Simulation summary

the gas-phase protolysis Rh(EtCp)(CO)2 + CH3CH2OH → Rh(CH3CH2O)(CO)2 + EtCpH, EtCpH: 1-ethylcyclopentadiene; PBE0-D3(BJ)//ωB97X-D3(BJ) (remark: the same calculation in ωB97M-V missed its lab check on transition metals' reaction enthalpies); enthalpy change from reactants to products at 298 K 150.2 kJ mol⁻¹
gas-phase protolysis of the rhodium hexafluoroacetylacetonate Rh(hfac)(CO)2 by HCOOH to Rh(HCOO)(CO)2 + enol Hhfac, Hhfac: hexafluoroacetylacetone (enol), hfac: hexafluoroacetylacetonate; PW6B95-D3(BJ)//ωB97X-D3(BJ) (remark: the same calculation in ωB97M-V missed its lab check on transition metals' reaction enthalpies); enthalpy change from reactants to products at 298 K 52.4 kJ mol⁻¹